r2SCAN+rVV10 gives H2O adsorbed on β-Si3N4(0001) with 6.0 OH and 6.0 NH per nm² (coverage 0.67 per nm², intact) (remark: not checked against measurements; the surface is metastable, as it has a lower form) an electronic adsorption energy ΔE_ads, exothermic negative of -0.63 eV.
optB88-vdW//rev-vdW-DF2 gives the reaction Ru(C2H5)Cp(CO)2* + O* → Ru(cyclo[CCHCHCHCH])(C2H5)(CO)2* + OH* on Ru(10-11) (remark: the same calculation in rev-vdW-DF2 missed its lab check; a lower minimum lies just before the saddle) an E_act vs. separately adsorbed reactants of 0.83 eV.